Calculated properties

cubic Ru3Rh (space group Pm-3m) was studied in LDA, where its bulk modulus B equals 349 GPa.
Within r2SCAN, MoRh2 (space group Immm) is found to have a minimum optical phonon frequency ω_min at the Γ point (imaginary modes negative) of 135.8 cm⁻¹.
Within EAM (force field), tetragonal Pt5Au (space group P4/mmm) (pressure: 5 GPa) is found to have a minimum optical phonon frequency ω_min at the Γ point (imaginary modes negative) of 51.64 cm⁻¹.
HfV3N2 (space group Amm2) was studied in PBEsol, where its ΔH_f equals -1.05 eV atom⁻¹.
Within PBE0, monoclinic Mg6SSe2Te3 (space group Pm) is found to have a computed band gap E_g of 3.45 eV.
hexagonal SrPdCu4 (space group P-6m2) was studied in r2SCAN (remark: without LO-TO splitting), where its highest phonon wavenumber at q = 0 (without LO–TO splitting) equals 240 cm⁻¹.
Within HSE06, bixbyite gallium(III) oxide is found to have a computed band gap E_g of 4.32 eV. Experimentally, Ga2O3 (C2/m) has a band gap of 4.8 eV.
Within r2SCAN, SnTe (space group P42/mmc) (on the lattice of PtTe) (remark: doubtful) is found to have a density of states within about 0.2 eV of the Fermi energy of 0.461 states/eV per atom.
Within revM06, SrSc2O4 (space group Fd-3m) is found to have a computed band gap E_g of 7.29 eV.
tetragonal K3Ca2F7 (space group I4/mmm) was studied in PET-MAD-S 1.6 (machine-learned potential), where its bulk modulus B equals 47 GPa.
hexagonal perovskite cesium magnesium trichloride was studied in PBEsol, where its volume per atom equals 27.6 Å³/atom.
Within r2SCAN+rVV10, orthorhombic Ba2ZnO3 (space group Immm) is found to have a computed minimum direct band gap of 1.144 eV.